C22H24Se4 [P-1, No. 2] / r²SCAN+rVV10 (remark: doubtful) / electron effective mass 8.39 mₑ